First-principles data

- LaPb3 in Pm-3m, on the lattice of LaSn3: PBEsol DOS within ~0.2 eV of EF 0.626 states/eV per atom
- Bi4Sn in I4/mmm: r2SCAN (remark: doubtful: the k-mesh, or the interpolation on it, may be too coarse) DOS within ~0.2 eV of EF 0.587 states/eV per atom
- Si6TaVZr in P2: r2SCAN DOS within ~0.2 eV of EF 0.249 states/eV per atom
- Ru2FeBi in Fm-3m: r2SCAN DOS within ~0.2 eV of EF 0.465 states/eV per atom, average vF 3.082 10⁵ m/s, DOS spin polarization near EF -14.33 %, maximum local spin moment 3.370 μB
- CHfMo2N3Ti in P3m1, +3.6% axial strain in the [1-100] direction: PBE DOS within ~0.2 eV of EF 0.655 states/eV per atom, strain energy per atom 13.52 meV atom⁻¹, axial stress under uniaxial loading (tensile positive) 12.12 GPa
- Co2RuSi in Fm-3m, constrained to the Co2FeSi lattice: TPSS DOS within ~0.2 eV of EF 0.934 states/eV per atom, average vF 3.101 10⁵ m/s, DOS spin polarization near EF -44.88 %, maximum local spin moment 1.411 μB
- Ba2TiTaO6 in P4/mmm, -3% biaxial strain in the (110) plane, other dimensions held: PBE DOS within ~0.2 eV of EF 0.223 states/eV per atom, strain energy per atom 33.56 meV atom⁻¹, average in-plane normal stress (+ tensile, − compressive) -14.28 GPa
- As2Mo in C2/m: PBEsol DOS within ~0.2 eV of EF 0.350 states/eV per atom
- AgCuNi4Sn2 in R-3m, +0.8% axial strain in the [1-100] direction: LDA DOS within ~0.2 eV of EF 0.564 states/eV per atom
- CrMnO4 in Cmmm: PW91 DOS within ~0.2 eV of EF 0.317 states/eV per atom, DOS spin polarization near EF -70.54 %, maximum local spin moment 2.411 μB
- Pd5NiSi3 in Amm2: PBEsol DOS within ~0.2 eV of EF 0.224 states/eV per atom
- FeTi2Te3Se in Cm: vdW-DF-C09 DOS within ~0.2 eV of EF 1.058 states/eV per atom, DOS spin polarization near EF -35.53 %, maximum local spin moment 2.587 μB
- NbRu2Ag in Fm-3m: LDA DOS within ~0.2 eV of EF 1.182 states/eV per atom, average vF 3.417 10⁵ m/s
- RuW3 in P2/m: WC DOS within ~0.2 eV of EF 0.878 states/eV per atom, average vF 4.420 10⁵ m/s
- Co5Ge2Si3 in P4/mmm: rev-vdW-DF2 DOS within ~0.2 eV of EF 0.661 states/eV per atom, DOS spin polarization near EF -24.73 %, maximum local spin moment 0.517 μB
- AlCo2Nb in P4/mmm: r2SCAN DOS within ~0.2 eV of EF 0.346 states/eV per atom, average vF 3.832 10⁵ m/s, DOS spin polarization near EF 85.98 %, G_Hill 98.05 GPa, aggregate Young's modulus Y (VRH) 250.8 GPa, elastic tensor component C11 333.7 GPa
- Ge2HfTi in Amm2: r2SCAN DOS within ~0.2 eV of EF 0.373 states/eV per atom, average vF 4.519 10⁵ m/s
- CdHgSeTe in Amm2: PBE+D3 DOS within ~0.2 eV of EF 0.232 states/eV per atom, average vF 7.334 10⁵ m/s
- SiSI2 in C2/m: PBE DOS within ~0.2 eV of EF 0.442 states/eV per atom
- Hf3N4Nb in P4/mmm: PBEsol DOS within ~0.2 eV of EF 0.341 states/eV per atom
- As3InW in R-3c, constrained to the LaWAs3 lattice: TPSS DOS within ~0.2 eV of EF 0.623 states/eV per atom
- MoN2V in P3m1: PBE DOS within ~0.2 eV of EF 0.427 states/eV per atom
- Cd3Pt3Sn2 in Pmm2: LDA (VWN) DOS within ~0.2 eV of EF 0.370 states/eV per atom
- Au2Sr in P6/mmm: PW91 DOS within ~0.2 eV of EF 0.318 states/eV per atom, average vF 8.168 10⁵ m/s
- WPtS4 in C2/m: LDA DOS within ~0.2 eV of EF 0.461 states/eV per atom
- C2Nb2Sr in P2/m: LDA DOS within ~0.2 eV of EF 0.537 states/eV per atom
- LiMgPdCd in F-43m: r2SCAN DOS within ~0.2 eV of EF 0.344 states/eV per atom, average vF 9.954 10⁵ m/s
- face-centered cubic Mg: LDA DOS within ~0.2 eV of EF 0.454 states/eV per atom, total-energy difference E − E_R-3m 13.27 meV atom⁻¹, G_Hill 18.46 GPa, aggregate Young's modulus Y (VRH) 48.25 GPa, isotropic Poisson ratio (VRH) 0.307, longitudinal wave velocity of the polycrystalline aggregate 5.960 km/s; vs observed: Mg (P63/mmc): shear modulus 17 GPa (approximate engineering value), Poisson's ratio 0.29 (>99% pure); Mg (hcp, P63/mmc): Young's modulus 44 GPa (293 K); Mg (phase not stated): longitudinal speed of sound 5.77 km/s (bulk (plate) velocity)
- N2TaTi in P-6m2, at p = 4 GPa: WC DOS within ~0.2 eV of EF 0.421 states/eV per atom, average vF 3.993 10⁵ m/s
- PtSi2Zr in Pmn2_1, +3% equibiaxial strain in (001): LDA DOS within ~0.2 eV of EF 0.290 states/eV per atom, strain energy per atom 25.24 meV atom⁻¹, average in-plane normal stress (+ tensile, − compressive) 8.429 GPa
- AuPdSn8 in C222: WC (remark: doubtful) DOS within ~0.2 eV of EF 0.435 states/eV per atom
- Pd6GeSi2 in P-6, +2% uniaxial strain along [0001]: r2SCAN (remark: doubtful: the k-mesh, or the interpolation on it, may be too coarse) DOS within ~0.2 eV of EF 0.207 states/eV per atom